Calculated properties

Compound & Symmetry & Method & Bulk modulus B0 [GPa] & measured \\
\hline
Nb & Im-3m & DFT (PBE) & 171 & bulk modulus 171 GPa (bcc) \\